DFT results

At the r2SCAN meta-GGA level, Pd substituting for Ru (13-fold site) in Ti2Ta2NbRu5 (P4/mmm) (1 in 20) shows an electronic DOS in a window of about ±0.4 eV centered on the Fermi energy of 0.530 states/eV per atom.
At the DFT-LDA level, the point defect Si<sub>Cu</sub> in B2 CuPd (6.25% Si doping) shows an electronic DOS in a window of about ±0.4 eV centered on the Fermi energy of 0.647 states/eV per atom.
At the PBE0 level, KCs<sub>3</sub>H<sub>4</sub>S<sub>2</sub>Se<sub>2</sub> (P1) (remark: doubtful: it includes the strain energy of another functional's geometry) shows a Cs<sub>2</sub>H<sub>2</sub>SSe–K<sub>2</sub>H<sub>2</sub>SSe mixing energy (P-1 endmembers as reference) of 9.903 meV per atom.
At the r2SCAN meta-GGA level, the neutral point defect Mo<sub>i</sub> in barium molybdenum oxide (BaMoO<sub>3</sub>) (P6<sub>3</sub>/mmc) (40-site supercell, all Δμ = 0 relative to the elemental phases) shows a formation enthalpy of 5.8 eV.
According to HSE06 hybrid DFT, the point defect Ni<sub>Al</sub> in C11b AlCr<sub>2</sub> (I4/mmm) (20% Ni doping) has an electronic DOS in a window of about ±0.4 eV centered on the Fermi energy of 0.481 states/eV per atom.
According to HSE03, the (110) surface of TaRh2Al (P4/mmm) (8.1 Å film) has an electronic DOS in a window of about ±0.2 eV centered on the Fermi energy of 0.631 states/eV per atom.
According to r2SCAN meta-GGA, the point defect Fe<sub>Pt</sub> in intermetallic YPt<sub>2</sub>Cu (P4/mmm) (1-in-16 replacement) has a substitutional energy of 2.4 eV.
According to HSE06 hybrid DFT, a neutral Se vacancy (site 1 of 2) in YScCu2O2Se2 (P4mm) (32-atom cell, from the pure elements) (remark: doubtful: it includes the strain energy of another functional's geometry) has a formation enthalpy of 2.4 eV.
According to DFT (PBEsol), AlIn<sub>3</sub>As<sub>2</sub>Sb<sub>2</sub> (R3m) has an E<sub>form</sub> of -0.1 eV/atom.
At the PET-OMat-S (machine-learned potential) level, the neutral point defect v<sub>S</sub> (site 6 of 10) in vanadium sulfide (V<sub>3</sub>S<sub>5</sub>) (P1) (32-atom supercell, V-rich conditions) shows a formation enthalpy of 0.8 eV.
According to DFT (PBEsol), intermetallic La<sub>3</sub>CoGa<sub>3</sub>Sn<sub>2</sub>(10-10) surface (P-62m) (19.2 Å thick) has a vacuum work function of 3.2 eV.
At the HLE16 level, the (11-20) surface of In2Al3P3Sb2 (R3m) (6.2 Å film) shows a calculated minimum direct band gap of 0.906 eV.
According to mTASK, Al<sub>2</sub>InNP<sub>2</sub> (I-4m2) has a calculated widest DOS gap near the Fermi level E<sub>F</sub> of 1.188 eV and a calculated energy of the lowest unoccupied state relative to the highest occupied state of 1.188 eV.
According to rev-vdW-DF2, Cr4Ru (I4/m) (remark: doubtful: it includes the strain energy of another functional's geometry) has an E<sub>form</sub> of 0.1 eV/atom.
At the HSE06 hybrid DFT level, intermetallic Au<sub>3</sub>In<sub>5</sub>Sn (Imm2) (remark: doubtful: it includes the strain energy of another functional's geometry) shows an E<sub>form</sub> of -0.2 eV/atom.
At the SevenNet-l3i5 (machine-learned potential) level, intermetallic Cr<sub>8</sub>Co(1 1 0) surface (I4/mmm) (11.9 Å thick) shows a specific surface energy of 3.5 J/m2.
At the OFR2 level, LaScRu2O6 (R3) (remark: doubtful: it includes the strain energy of another functional's geometry) shows an E<sub>form</sub> of -2.2 eV/atom.
According to SG4, beryllium carbide (Be<sub>2</sub>C) (Fm-3m) has a compression modulus of 207 GPa.
According to HSEsol, wurtzite CdO (P63mc) has a calculated electronic band gap of 1.0 eV. In experiments on CdO (Fm-3m), the optical gap is 2.29 eV (polycrystal, direct, Burstein-shifted, electron concentration 0.9 to 1.6e20 cm-3, photocurrent quantum yield spectra).
At the r2SCAN meta-GGA level, the point defect Zn<sub>Si</sub> in eulytite (Bi<sub>4</sub>Si<sub>3</sub>O<sub>12</sub>) (1-in-6 replacement) shows a unit-cell parameter a of 10.34 Å, a mean dopant-site bond length (CN = 4) of 1.913 Å and a per-atom volume change ΔV/V<sub>0</sub> of 0.840 %.
At the DFT (PBEsol) level, Ti substituting for Hf (site 1 of 5) in Hf12In3Ga (P4/mmm) (1 in 24) shows an electronic DOS in a window of about ±0.4 eV centered on the Fermi energy of 0.816 states/eV per atom.
According to DFT (PBEsol), barium strontium indium phosphide (Ba<sub>2</sub>SrIn<sub>2</sub>P<sub>4</sub>) (C2/m) has a hole effective mass m<sub>h</sub>* harmonically averaged over directions of 0.595 mₑ.
According to DFT (PBEsol), LaYSi2O7 (C2) (remark: doubtful: the cell and its end members may not have kept one structure) has an Y<sub>2</sub>Si<sub>2</sub>O<sub>7</sub>–La<sub>2</sub>Si<sub>2</sub>O<sub>7</sub> mixing energy (C2/m endmembers as reference) of -2.593 meV per atom.
According to DFT (PBEsol), the neutral point defect Te<sub>S</sub> (site 2 of 2) in ordered ZnS<sub>0.75</sub>Te<sub>0.25</sub> (P-4m2) (32-site supercell, all Δμ = 0 relative to the elemental phases) has a formation enthalpy of 1.2 eV.